Within DFT (r2SCAN), La2AgZn in Pmm2 is found to have an average Bader volume of La of 25.1 Å³, an average Bader volume of Ag of 29.0 Å³ and an average Bader volume of Zn of 26.4 Å³.
Within DFT (r2SCAN), BaBeNpN3 in P-1 is found to have an average Bader volume of Ba of 25.9 Å³, an average Bader volume of Be of 1.7 Å³, an average Bader volume of Np of 16.8 Å³ and an average Bader volume of N of 17.0 Å³.
Ag8BiTe6 in R-3 was studied in r2SCAN+rVV10, where its average Bader volume of Ag equals 19.6 Å³, its average Bader volume of Bi equals 25.6 Å³ and its average Bader volume of Te equals 33.6 Å³.
CrTe2I in C2/m was studied in r2SCAN+rVV10, where its average Bader volume of Cr equals 12.3 Å³, its average Bader volume of Te equals 35.9 Å³ and its average Bader volume of I equals 41.0 Å³.
Within DFT (r2SCAN), tetragonal Rh₃Zn₅ in I4/mmm is found to have an average Bader volume of Rh of 16.7 Å³ and an average Bader volume of Zn of 11.4 Å³.
Within r2SCAN+U, K2NiNp3O12 in P-1 is found to have an average Bader volume of K of 22.6 Å³, an average Bader volume of Ni of 8.6 Å³, an average Bader volume of Np of 13.8 Å³ and an average Bader volume of O of 16.1 Å³.
monoclinic O₄PrTa in P2₁/c was studied in DFT (r2SCAN), where its average Bader volume of Pr equals 16.9 Å³, its average Bader volume of Ta equals 9.1 Å³ and its average Bader volume of O equals 13.7 Å³.
hexagonal AlN₂Sc₄Sn in P-6m2 was studied in DFT (r2SCAN), where its average Bader volume of Sc equals 10.8 Å³, its average Bader volume of Al equals 29.1 Å³, its average Bader volume of Sn equals 30.3 Å³ and its average Bader volume of N equals 14.8 Å³.
rhombohedral B₆Co₂Y₅ in R-3m was studied in DFT (r2SCAN), where its average Bader volume of Y equals 19.4 Å³, its average Bader volume of Co equals 18.1 Å³ and its average Bader volume of B equals 8.8 Å³.
monoclinic Cl₃KNaTl in P2₁/m was studied in r2SCAN+rVV10, where its average Bader volume of K equals 21.4 Å³, its average Bader volume of Na equals 9.8 Å³, its average Bader volume of Tl equals 34.2 Å³ and its average Bader volume of Cl equals 35.8 Å³.
Within DFT (r2SCAN), orthorhombic Al₂Au₄Y₃ in Amm2 is found to have an average Bader volume of Y of 15.2 Å³, an average Bader volume of Au of 29.8 Å³ and an average Bader volume of Al of 12.1 Å³.
orthorhombic Ag₂Au₃Ba₂ in Cmcm was studied in DFT (r2SCAN), where its average Bader volume of Ba equals 26.6 Å³, its average Bader volume of Ag equals 22.4 Å³ and its average Bader volume of Au equals 29.4 Å³.